Simulation summary

baddeleyite-type HfO2, complex of a Sn dopant on a Hf site and a F interstitial (Sn_{Hf}–F_{i}), charge -1, atom: Sn with 7 O at 2.01 to 2.43 Å, part of the defect by PBEsol ΔSCF on r²SCAN geometries (remark: such values missed their lab check, which had only other elements) → ΔEB(Sn 3d) relative to Sn_Hf (q = 0) -0.28 eV
quartz (O2Si) (space group P3221), complex of a Sn dopant on a Si site and a Li interstitial (Sn_{Si}–Li_{i}), charge +1, atom: Sn with 4 O at 1.89 to 1.96 Å, part of the defect by HSE06 ΔSCF on r²SCAN geometries (remark: such values missed their lab check, which had only other elements) → ΔEB(Sn 3d) relative to Sn_Si (q = 0) 1.25 eV
tetragonal rutile O2Sn, S dopant on an O site (S_{O}), charge 0, atom: Sn with 5 O at 1.94 to 2.12 Å and 1 S at 2.31 Å, 2.3 Å from the defect by r²SCAN ΔSCF (remark: such values missed their lab check, which had only other elements) → Sn 3d XPS chemical shift relative to the defect-free host -0.06 eV, initial-state contribution to the Sn 3d core-level shift relative to the perfect crystal 0.11 eV, screening contribution to the Sn 3d binding-energy shift with respect to the pristine crystal -0.17 eV
wurtzite GaN (space group P63mc), complex of a Sn dopant on a Ga site and a H interstitial (Sn_{Ga}–H_{i}), charge 0, atom: Sn with 1 H at 1.82 Å and 4 N at 2.08 to 2.11 Å, part of the defect by r²SCAN ΔSCF (remark: such values missed their lab check, which had only other elements) → ΔEB(Sn 3d) relative to Sn_Ga (q = +1) -0.96 eV, initial-state term of ΔEB(Sn 3d) (reference: Sn on the Ga site, defect charge +1) -0.91 eV, Sn 3d XPS shift due to final-state effects (referenced to tin substituting for gallium in the +1 charge state) -0.05 eV
GaInO4Zn (space group P2/m), complex of a Sn dopant on a Ga site and a vacancy on the O sublattice (Sn_{Ga}–V_{O}), Ga and Zn ordered in rows, charge +1, on the O site with 2 Ga at 1.88 to 2.15 Å and 2 Zn at 1.97 Å, atom: Sn with 4 O at 2.07 to 2.25 Å, part of the defect by r²SCAN ΔSCF (remark: such values missed their lab check, which had only other elements) → ΔEB(Sn 3d) relative to Sn_Ga (q = +1) -0.82 eV, initial-state term of ΔEB(Sn 3d) (reference: Sn on the Ga site, defect charge +1) -0.41 eV, Sn 3d XPS shift due to final-state effects (referenced to tin substituting for gallium in the +1 charge state) -0.41 eV
alpha-SnO (space group P4/nmm), vacancy of Sn next to interstitial H, charge -1, atom: Sn with 4 O at 2.12 to 2.34 Å, 3.5 Å from the defect by r²SCAN ΔSCF (remark: such values missed their lab check, which had only other elements) → Sn 3d XPS chemical shift relative to the defect-free host -0.43 eV, initial-state contribution to the Sn 3d core-level shift relative to the perfect crystal -0.43 eV, screening contribution to the Sn 3d binding-energy shift with respect to the pristine crystal 0.00 eV